We ran r2SCAN+rVV10 on Ba5P3 [#166] and found that its shear modulus is 6 GPa and its Young's modulus is 16 GPa.